DFT results

According to PBEsol, MoAl12 [Im-3, cubic] has a density of 3.26 g/cm³, a ΔE vs. competing phases of 1 meV/atom and a Fermi-level density of states of 0.28 per eV per atom. Measurements on it find a density of 3.28 g/cm³ (pycnometric).
According to r²SCAN+U, Ag2NiGeO4 [P2/m, monoclinic] has a magnetization M of 0.00 μ_B/atom.
According to PBEsol, a (100)-oriented surface of ordered Hf0.8Zr0.2N [I4/m, tetragonal] has a work function of 2.55 eV.
According to r²SCAN0, Mg(BrO3)2·H2O [P2_1/c, monoclinic] has a ΔEf of -0.62 eV per atom.
At the r2SCAN level, AlTa3N4 [Pm-3m, cubic] shows a ΔEf of -0.86 eV per atom.
According to r2SCAN, PaZnGa [P6_3/mmc, hexagonal] has a density of 10.32 g/cm³, a ΔE vs. competing phases of -1 meV/atom, a cohesion energy of 3.81 eV per atom and a Fermi-level density of states of 0.72 per eV per atom.
At the r²SCAN+rVV10 level, CePt2B2C [I4/mmm] shows a V/N of 13.1 Å3/atom.
At the an optimally tuned hybrid with spin-orbit coupling level, benitoite-type BaSi4O9 shows a calculated band-gap energy of 8.04 eV.
At the r²SCAN+rVV10 level, δ-TaN [Fm-3m, cubic] shows a density of 15.34 g/cm³, a ΔE vs. competing phases of 384 meV/atom, a cohesion energy of 7.62 eV per atom and a Fermi-level density of states of 0.36 per eV per atom. Experiment gives it a density of 15.6 g/cm³ (δ, fcc). Experiment gives TaN (hexagonal, P-62m) a cohesive energy of 7.8 eV per atom (atomization enthalpy at 298 K, thermochemical cycle).
At the r2SCAN level, InAlO3 [P6_3/mmc, hexagonal] (temperature: 300, carriers: holes, doping: 19) shows an effective PO phonon energy ħω_PO of 78 meV and a longitudinal elastic constant supplied to AMSET of 339 GPa.
According to r²SCAN+rVV10, MoB2 [P6_3/mmc, hexagonal] has a magnetization M of 0.00 μ_B/atom.
At the r2SCAN level, YTiNbO6 [P2_1/c, monoclinic] shows a compression modulus of 165 GPa.